First-principles data

[GGA-PBE] NbZrHf₂O₈ (space group Pmm2), -2.4% biaxial strain in the (010) plane (remark: doubtful): density of states within about 0.4 eV of the Fermi level = 0.259 states/eV per atom
[LDA] V₂NbHfO₈ (space group C2/m), no spin (remark: doubtful): density of states within about 0.4 eV of the Fermi level = 0.791 states/eV per atom
[GGA-PBEsol] FeCo (space group Imma): density of states within about 0.4 eV of the Fermi level = 1.216 states/eV per atom, spin polarisation near the Fermi level = -47.95 %, largest spin moment on one atom = 2.572 μB; vs measured: FeCo (Pm-3m): ordered moment 2.9 μB (for Fe, ordered alloy, neutron diffraction and magnetometer)
[GGA-PBEsol] Ti₆CN₅ (space group P2/m): density of states within about 0.4 eV of the Fermi level = 0.378 states/eV per atom
[r²SCAN] MoReO₅ (space group Cc) (remark: doubtful: the average over energy may be far from the value at the Fermi level itself, and can even change the other way): density of states within about 0.4 eV of the Fermi level = 0.346 states/eV per atom
[r2SCAN+SOC] TiWS₄ (space group Imma), at 15 GPa (remark: doubtful: the average over energy may be far from the value at the Fermi level itself, and can even change the other way): density of states within about 0.4 eV of the Fermi level = 0.418 states/eV per atom
[GGA-PBEsol] Al₈Pt₃Ti (space group C222), on the lattice of TiCu3Al8: density of states within about 0.4 eV of the Fermi level = 0.477 states/eV per atom
[LDA] Co₆Nb₇ μ phase, -0.75% biaxial strain in the (0001) plane: density of states within about 0.4 eV of the Fermi level = 1.129 states/eV per atom
[r²SCAN] BiAl₁₀InBa₁₀ (space group Pmm2), +0.8% biaxial strain in the (001) plane: density of states within about 0.4 eV of the Fermi level = 0.453 states/eV per atom, energy relative to the unstrained cell = 0.923 meV/atom, mean in-plane stress, positive in tension = 0.539 GPa
[GGA-PBEsol] Hf3WO8 (space group Pmmm), +1% biaxial strain in the (001) plane (remark: doubtful: the average over energy may be far from the value at the Fermi level itself, and can even change the other way): density of states within about 0.4 eV of the Fermi level = 0.402 states/eV per atom
[GGA-PBE] Ni₂CoRuSi₈ (space group Cm), +3% uniaxial strain along [100], other dimensions held: density of states within about 0.4 eV of the Fermi level = 0.288 states/eV per atom
[rVV10] ReW₃Se₈ (space group P6̄m2), at 1.5 GPa: density of states within about 0.4 eV of the Fermi level = 0.260 states/eV per atom, spin polarisation near the Fermi level = 19.11 %, largest spin moment on one atom = 0.352 μB
[GGA-PBE] Zn₃Sb₂ (space group P4₂/nmc): density of states within about 0.4 eV of the Fermi level = 0.137 states/eV per atom
[GGA-PBE] ordered WGe₀.₂₅Si₁.₇₅ (space group Pm), +3.6% shear strain between [100] and [010]: density of states within about 0.4 eV of the Fermi level = 0.159 states/eV per atom, energy relative to the unstrained cell = 10.23 meV/atom, shear stress = 6.487 GPa
[GGA-PBEsol] SnRu₂Sr₃O₉ (space group Cmmm), -0.75% biaxial strain in the (001) plane: density of states within about 0.4 eV of the Fermi level = 0.349 states/eV per atom, spin polarisation near the Fermi level = -11.38 %, largest spin moment on one atom = 1.336 μB
[GGA-PBE] Sn₈Pd₅Au₃ (space group Pm), on the lattice of Au3Cu5Sn8: density of states within about 0.4 eV of the Fermi level = 0.409 states/eV per atom
[GGA-PBEsol] YMn3Nb3Ge6 (space group P6mm), +0.8% biaxial strain in the (0001) plane: density of states within about 0.4 eV of the Fermi level = 0.506 states/eV per atom, spin polarisation near the Fermi level = 8.99 %, largest spin moment on one atom = 2.045 μB, energy relative to the unstrained cell = 1.831 meV/atom, mean in-plane stress, positive in tension = 2.245 GPa
[r²SCAN] CoPt2Ni3Si6 (space group P4mm): density of states within about 0.4 eV of the Fermi level = 0.250 states/eV per atom
[GGA-PBE] InMn₂Sb (space group P6̄m2): density of states within about 0.4 eV of the Fermi level = 0.707 states/eV per atom, spin polarisation near the Fermi level = -16.61 %, largest spin moment on one atom = 2.364 μB
[r2SCAN+rVV10] Ti₂WHfO₈ (space group Pm), -4.5% uniaxial strain along [100]: density of states within about 0.4 eV of the Fermi level = 0.481 states/eV per atom
[r²SCAN] AlGa₄BiN₆ (space group P3m1) (remark: doubtful): density of states within about 0.4 eV of the Fermi level = 0.206 states/eV per atom
[r2SCAN+D3(BJ)] Mo₃TaS₈ (space group P6̄m2), -1% biaxial strain in the (0001) plane: density of states within about 0.4 eV of the Fermi level = 0.164 states/eV per atom, energy relative to the unstrained cell = 3.269 meV/atom, mean in-plane stress, positive in tension = -2.964 GPa
[GGA-PBEsol] Fe₃RuW₂ (space group Ama2), -1% biaxial strain in the (010) plane: density of states within about 0.4 eV of the Fermi level = 1.164 states/eV per atom, spin polarisation near the Fermi level = 5.98 %, largest spin moment on one atom = 1.185 μB, energy relative to the unstrained cell = 4.511 meV/atom, mean in-plane stress, positive in tension = -5.562 GPa
[PBE+D3(BJ)] Al3B5As8 (space group Pm): density of states within about 0.4 eV of the Fermi level = 0.205 states/eV per atom
[GGA-PBEsol] Ir₃RhO₈ (space group Cmmm), +2% biaxial strain in the (001) plane, other dimensions held: density of states within about 0.4 eV of the Fermi level = 0.495 states/eV per atom
[WC] In₁₀Rh₂ZrCa (space group Pmmm), -1.2% uniaxial strain along [001]: density of states within about 0.4 eV of the Fermi level = 0.418 states/eV per atom
[WC] Cd5Zn2O7 (space group C2/m): density of states within about 0.4 eV of the Fermi level = 0.264 states/eV per atom
[WC] PdBi (space group Cmc2₁), +1.5% uniaxial strain along [100]: density of states within about 0.4 eV of the Fermi level = 0.474 states/eV per atom
[GGA-PBE] ordered Ta₀.₅Nb₀.₅N (space group P6̄), +0.75% shear strain between [11-20] and [1-100]: density of states within about 0.4 eV of the Fermi level = 0.126 states/eV per atom
[GGA-PBEsol] ordered Zn₀.₅Cd₀.₅Ni₂O₄ (space group F4̄3m): density of states within about 0.4 eV of the Fermi level = 0.528 states/eV per atom, spin polarisation near the Fermi level = 73.72 %, largest spin moment on one atom = 0.723 μB
[GGA-PBEsol] Zn₂CdPtSc₂ (space group Amm2), +3.6% shear strain between [100] and [010]: density of states within about 0.4 eV of the Fermi level = 0.743 states/eV per atom, energy relative to the unstrained cell = 3.440 meV/atom, shear stress = 1.834 GPa
[GGA-PBE] Fe₄O₅ (space group Cmcm) (remark: not the ground state; doubtful: the average over energy may be far from the value at the Fermi level itself, and can even change the other way): density of states within about 0.4 eV of the Fermi level = 0.752 states/eV per atom, spin polarisation near the Fermi level = -48.59 %